Calculations on tetragonal Zn₂SnS₄ (I4̄2m, tetragonal) with a calculation of effective masses (r2SCAN on HSE06's structure, without spin-orbit coupling) yield a distance from the electrons' edge to the other spin's of 0.00 eV, an electrons' distance to the next band at their edge of 1.37 eV, a holes' least distance to the next band, among the states near their edge of 0.00 eV, a hole mass in the lightest direction of 1.00 mₑ, a hole mass in the heaviest direction of 1.03 mₑ and a distance from the holes' edge to the other spin's of 0.00 eV.

With a calculation of effective masses (r2SCAN on HSE06's structure, without spin-orbit coupling), we obtain for monoclinic Zn₃Al₂Se₆ (C2, monoclinic) a distance from the electrons' edge to the other spin's of 0.00 eV, an electrons' distance to the next band at their edge of 0.88 eV, a holes' least distance to the next band, among the states near their edge of 0.01 eV, a hole mass in the lightest direction of 1.13 mₑ, a hole mass in the heaviest direction of 4.33 mₑ and a distance from the holes' edge to the other spin's of 0.00 eV.

With a calculation of effective masses (r2SCAN on HSE06's structure, without spin-orbit coupling), we obtain for hexagonal La₃CdAlS₇ (P6₃, hexagonal) a distance from the electrons' edge to the other spin's of 0.00 eV, an electrons' distance to the next band at their edge of 0.41 eV, a holes' least distance to the next band, among the states near their edge of 0.00 eV, a hole mass in the lightest direction of 1.86 mₑ, a hole mass in the heaviest direction of 2.85 mₑ and a distance from the holes' edge to the other spin's of 0.00 eV.

Calculations on orthorhombic Mg₄HgS₅ (Cmc2₁, orthorhombic) with a calculation of effective masses (r2SCAN on HSE06's structure, without spin-orbit coupling) yield a distance from the electrons' edge to the other spin's of 0.00 eV, an electrons' distance to the next band at their edge of 0.95 eV, a holes' least distance to the next band, among the states near their edge of 0.00 eV, a hole mass in the lightest direction of 1.48 mₑ, a hole mass in the heaviest direction of 35.13 mₑ and a distance from the holes' edge to the other spin's of 0.00 eV.

Calculations on tetragonal MgGa₂GeN₄ (I4̄2m, tetragonal) with a calculation of effective masses (r2SCAN on HSE06's structure, without spin-orbit coupling) yield a distance from the electrons' edge to the other spin's of 0.00 eV, an electrons' distance to the next band at their edge of 1.18 eV, a holes' least distance to the next band, among the states near their edge of 0.00 eV, a hole mass in the lightest direction of 1.05 mₑ, a hole mass in the heaviest direction of 1.15 mₑ and a distance from the holes' edge to the other spin's of 0.00 eV.

Calculations on AcH3 (Fm-3m) with r²SCAN yield a distance from the electrons' edge to the other spin's of 0.00 eV, an electrons' distance to the next band at their edge of 0.00 eV, a hole mass in the lightest direction of 0.35 mₑ, a hole mass in the heaviest direction of 0.35 mₑ and a distance from the holes' edge to the other spin's of 0.00 eV.

With a calculation of effective masses (r2SCAN on HSE06's structure, without spin-orbit coupling), we obtain for monoclinic AgPtPS₂ (P2₁/c, monoclinic) a distance from the electrons' edge to the other spin's of 0.00 eV, an electrons' distance to the next band at their edge of 0.39 eV, a holes' least distance to the next band, among the states near their edge of 0.00 eV, a hole mass in the lightest direction of 1.28 mₑ, a hole mass in the heaviest direction of 4.48 mₑ and a distance from the holes' edge to the other spin's of 0.00 eV.